Computed values

[r2SCAN] BaZrO₃ (Pm3̄m), cubic perovskite, uniaxial tension along [100], lateral stresses relaxed (remark: past the first instability in r2SCAN): ε_trans (⊥ load, ⊥ [010]) at ε_axial = +20% = -3.0 %, ε_trans (⊥ load, ⊥ [010]) at ε_axial = +22.5% = -3.2 %, ε_trans (⊥ load, ⊥ [010]) at ε_axial = +25% = -3.4 %, ε_trans (⊥ load, ⊥ [010]) at ε_axial = +27.5% = -3.7 %
[ωB97M-V/C-PCM//B3LYP-D4 with no outer waters and a literature proton hydration energy] aqueous-phase deprotonation [Cr(NH₂OH)(H₂O)₅]³⁺ → [Cr(NH₂OH)(OH)(H₂O)₄]²⁺ + H⁺, ligand, in any protonation state: hydroxylamine (remark: the same calculation in ωB97M-V/SMD missed its lab check): ionisation constant pKa at 25 °C = -11.1